Simulation summary

When monoclinic Ca6RhPd [C2/m, #12] is calculated with r2SCAN+rVV10, the plasma frequency is 2.68 eV, the rms Fermi velocity is 4.07 ×10⁵ m/s, the resistivity times mean free path is 30.2 ×10⁻¹⁶ Ω m², the lowest plasma frequency is 2.34 eV, the highest plasma frequency is 3.04 eV and the resistivity times mean free path along best axis is 23.8 ×10⁻¹⁶ Ω m².
We ran r2SCAN on tetragonal HfNi2Sn2 [P4/nmm, #129] and found that its plasma frequency is 3.65 eV, its rms Fermi velocity is 5.10 ×10⁵ m/s, its resistivity times mean free path is 19.5 ×10⁻¹⁶ Ω m², its lowest plasma frequency is 3.33 eV, its highest plasma frequency is 3.80 eV and its resistivity times mean free path along best axis is 17.0 ×10⁻¹⁶ Ω m².
We ran r2SCAN on rhombohedral CaRh3Si7 [R-3c, #167] and found that its plasma frequency is 2.72 eV, its rms Fermi velocity is 4.27 ×10⁵ m/s, its resistivity times mean free path is 29.6 ×10⁻¹⁶ Ω m², its lowest plasma frequency is 2.26 eV, its highest plasma frequency is 2.93 eV and its resistivity times mean free path along best axis is 25.7 ×10⁻¹⁶ Ω m².
We ran r2SCAN on tetragonal BaMg8Al4 [I4/mmm, #139] and found that its plasma frequency is 4.82 eV, its rms Fermi velocity is 7.53 ×10⁵ m/s, its resistivity times mean free path is 17.2 ×10⁻¹⁶ Ω m², its lowest plasma frequency is 3.90 eV, its highest plasma frequency is 6.26 eV and its resistivity times mean free path along best axis is 11.3 ×10⁻¹⁶ Ω m².
When monoclinic Tl3Pu2VS6 [C2/m, #12] is calculated with r2SCAN, the plasma frequency is 0.58 eV, the rms Fermi velocity is 1.78 ×10⁵ m/s, the resistivity times mean free path is 280 ×10⁻¹⁶ Ω m², the lowest plasma frequency is 0.22 eV, the highest plasma frequency is 0.88 eV and the resistivity times mean free path along best axis is 132 ×10⁻¹⁶ Ω m².
When orthorhombic KPuTeCl2 [Cmcm, #63] is calculated with r2SCAN+rVV10, the plasma frequency is 0.37 eV, the rms Fermi velocity is 2.07 ×10⁵ m/s, the lowest plasma frequency is 0.02 eV, the highest plasma frequency is 0.52 eV, the resistivity times mean free path along best axis is 559 ×10⁻¹⁶ Ω m² and the spin polarisation of current is 100 %.
When tetragonal Nd2BiO2 [I4/mmm, #139] is calculated with r2SCAN, the plasma frequency is 4.37 eV, the rms Fermi velocity is 11.0 ×10⁵ m/s, the resistivity times mean free path is 28.3 ×10⁻¹⁶ Ω m², the lowest plasma frequency is 0.21 eV, the highest plasma frequency is 5.35 eV and the resistivity times mean free path along best axis is 18.9 ×10⁻¹⁶ Ω m².
We ran r2SCAN on orthorhombic LiCa2Rh2 [Immm, #71] and found that its plasma frequency is 3.84 eV, its rms Fermi velocity is 5.68 ×10⁵ m/s, its resistivity times mean free path is 21.8 ×10⁻¹⁶ Ω m², its lowest plasma frequency is 1.83 eV, its highest plasma frequency is 5.88 eV and its resistivity times mean free path along best axis is 10.4 ×10⁻¹⁶ Ω m².
When monoclinic La6Rh3Te [P2_1/m, #11] is calculated with r2SCAN, the plasma frequency is 1.66 eV, the rms Fermi velocity is 2.16 ×10⁵ m/s, the resistivity times mean free path is 42.0 ×10⁻¹⁶ Ω m², the lowest plasma frequency is 1.23 eV, the highest plasma frequency is 2.04 eV and the resistivity times mean free path along best axis is 29.7 ×10⁻¹⁶ Ω m².
When tetragonal Zr8CuAl2 [P4/mmm, #123] is calculated with r2SCAN, the plasma frequency is 2.64 eV, the rms Fermi velocity is 2.87 ×10⁵ m/s, the resistivity times mean free path is 21.5 ×10⁻¹⁶ Ω m², the lowest plasma frequency is 2.16 eV, the highest plasma frequency is 2.85 eV and the resistivity times mean free path along best axis is 18.6 ×10⁻¹⁶ Ω m².
When orthorhombic NiPd3As2 [Ibam, #72] is calculated with r2SCAN, the plasma frequency is 3.94 eV, the rms Fermi velocity is 3.70 ×10⁵ m/s, the resistivity times mean free path is 13.1 ×10⁻¹⁶ Ω m², the lowest plasma frequency is 3.64 eV, the highest plasma frequency is 4.38 eV and the resistivity times mean free path along best axis is 11.8 ×10⁻¹⁶ Ω m².
We ran r2SCAN on orthorhombic Ti2Pd8As [Immm, #71] and found that its plasma frequency is 2.82 eV, its rms Fermi velocity is 3.73 ×10⁵ m/s, its resistivity times mean free path is 25.5 ×10⁻¹⁶ Ω m², its lowest plasma frequency is 1.74 eV, its highest plasma frequency is 3.53 eV and its resistivity times mean free path along best axis is 15.9 ×10⁻¹⁶ Ω m².
We ran r2SCAN on tetragonal YPt2AlSi [P4/nmm, #129] and found that its plasma frequency is 4.92 eV, its rms Fermi velocity is 5.60 ×10⁵ m/s, its resistivity times mean free path is 12.1 ×10⁻¹⁶ Ω m², its lowest plasma frequency is 3.92 eV, its highest plasma frequency is 5.35 eV and its resistivity times mean free path along best axis is 9.93 ×10⁻¹⁶ Ω m².
When monoclinic Ti4AlSb [C2/m, #12] is calculated with r2SCAN, the plasma frequency is 2.92 eV, the rms Fermi velocity is 2.88 ×10⁵ m/s, the resistivity times mean free path is 19.3 ×10⁻¹⁶ Ω m², the lowest plasma frequency is 1.85 eV, the highest plasma frequency is 4.10 eV and the resistivity times mean free path along best axis is 11.1 ×10⁻¹⁶ Ω m².
We ran r2SCAN on tetragonal V2MoPt [P4/mmm, #123] and found that its plasma frequency is 3.54 eV, its rms Fermi velocity is 2.85 ×10⁵ m/s, its resistivity times mean free path is 12.6 ×10⁻¹⁶ Ω m², its lowest plasma frequency is 2.95 eV, its highest plasma frequency is 3.79 eV and its resistivity times mean free path along best axis is 10.8 ×10⁻¹⁶ Ω m².
When orthorhombic TiCoCu [Cmcm, #63] is calculated with r2SCAN, the plasma frequency is 3.61 eV, the rms Fermi velocity is 2.92 ×10⁵ m/s, the resistivity times mean free path is 12.2 ×10⁻¹⁶ Ω m², the lowest plasma frequency is 3.04 eV, the highest plasma frequency is 3.92 eV and the resistivity times mean free path along best axis is 10.1 ×10⁻¹⁶ Ω m².
We ran r2SCAN on trigonal PaCoP [P-3m1, #164] and found that its plasma frequency is 1.94 eV, its rms Fermi velocity is 1.92 ×10⁵ m/s, its resistivity times mean free path is 27.3 ×10⁻¹⁶ Ω m², its lowest plasma frequency is 1.77 eV, its highest plasma frequency is 2.24 eV and its resistivity times mean free path along best axis is 19.2 ×10⁻¹⁶ Ω m².
When Ca3Cu7Ag2 [R-3m] is calculated with r2SCAN, the plasma frequency is 4.37 eV, the rms Fermi velocity is 5.93 ×10⁵ m/s, the resistivity times mean free path is 16.6 ×10⁻¹⁶ Ω m², the lowest plasma frequency is 4.21 eV, the highest plasma frequency is 4.68 eV and the resistivity times mean free path along best axis is 15.8 ×10⁻¹⁶ Ω m².
We ran r2SCAN on tetragonal CrFe4Al3 [P4/mmm, #123] and found that its plasma frequency is 2.76 eV, its rms Fermi velocity is 2.43 ×10⁵ m/s, its resistivity times mean free path is 17.5 ×10⁻¹⁶ Ω m², its lowest plasma frequency is 1.90 eV, its highest plasma frequency is 3.11 eV and its resistivity times mean free path along best axis is 14.9 ×10⁻¹⁶ Ω m².
We ran r2SCAN+rVV10 on orthorhombic In2Bi [Immm, #71] and found that its plasma frequency is 8.45 eV, its rms Fermi velocity is 12.4 ×10⁵ m/s, its resistivity times mean free path is 9.31 ×10⁻¹⁶ Ω m², its lowest plasma frequency is 6.64 eV, its highest plasma frequency is 9.45 eV and its resistivity times mean free path along best axis is 7.82 ×10⁻¹⁶ Ω m².
When orthorhombic Mg8Ga3Sn2 [Cmmm, #65] is calculated with r2SCAN, the plasma frequency is 3.07 eV, the rms Fermi velocity is 5.75 ×10⁵ m/s, the resistivity times mean free path is 31.9 ×10⁻¹⁶ Ω m², the lowest plasma frequency is 2.48 eV, the highest plasma frequency is 3.50 eV and the resistivity times mean free path along best axis is 25.5 ×10⁻¹⁶ Ω m².
When rhombohedral Ba2Pd6BP [R-3m, #166] is calculated with r2SCAN, the plasma frequency is 2.27 eV, the rms Fermi velocity is 3.31 ×10⁵ m/s, the resistivity times mean free path is 34.7 ×10⁻¹⁶ Ω m², the lowest plasma frequency is 1.88 eV, the highest plasma frequency is 2.45 eV and the resistivity times mean free path along best axis is 32.1 ×10⁻¹⁶ Ω m².
We ran r2SCAN on orthorhombic Ni3RhZn4 [Pmmm, #47] and found that its plasma frequency is 4.76 eV, its rms Fermi velocity is 6.69 ×10⁵ m/s, its resistivity times mean free path is 15.7 ×10⁻¹⁶ Ω m², its lowest plasma frequency is 4.48 eV, its highest plasma frequency is 5.13 eV and its resistivity times mean free path along best axis is 12.7 ×10⁻¹⁶ Ω m².
We ran r2SCAN on orthorhombic La4AgN [Pmmn, #59] and found that its plasma frequency is 2.39 eV, its rms Fermi velocity is 2.69 ×10⁵ m/s, its resistivity times mean free path is 25.0 ×10⁻¹⁶ Ω m², its lowest plasma frequency is 2.16 eV, its highest plasma frequency is 2.72 eV and its resistivity times mean free path along best axis is 20.0 ×10⁻¹⁶ Ω m².